YIr2O6, (11-20)-cut slab, ca. 10 Å thick, in the ordered crystal's own setting by r2SCAN (remark: not the ground state; doubtful) → conduction band minimum below the vacuum level 5.44 eV
Nb3PS6 (P2_1/m, No. 11) by r2SCAN → P–neighbour distance averaged over the 3 closest atoms 2.186 Å
Ba3SnN (Pm-3m), In substituting for Sn, 1 in 8 by r2SCAN → substitution energy 0.80 eV
V5Cr4Ni (P4/mmm) by PET-OMat-S (machine-learned potential) → incompressibility 201 GPa